First-principles data

With LAK on r2SCAN geometries, we obtain for an O atom (bonded to 2 Ga and 1 Zn; 2.46 Å from the defect) at an O vacancy (charge +2; the missing O was bonded to 1 In and 2 Zn; nearest metals Zn at 2.2 Å, In at 2.4 Å, Zn at 3.0 Å, Ga at 3.1 Å and Ga at 3.2 Å) in low-density a-InGaZnO₄ (ρ = 5.24 g/cm³) (remark: such values missed their lab check; a learned potential made the glass) a ¹⁷O quadrupole coupling constant (C_Q) of 3.94 MHz.

With r2SCAN+rVV10, we obtain for a C atom (bonded to 2 O and C) of intact adsorbed EtCOOH on surface of dried amorphous SiO₂, with exposed Si atoms under strain and 1.4 free OH per square nanometre (coverage 0.69 per nm²) (remark: one small patch, and a learned potential made the glass; the surface is metastable, as it has a lower form; at best metastable, as a reacted form is lower) a shortest C–O bond length of 1.27 Å, a distance from C to its farthest bonded O neighbor of 1.28 Å, a d(C–C) of 1.48 Å and a perpendicular height above the outermost heavy atom of the adsorbate-free substrate of 0.7 Å.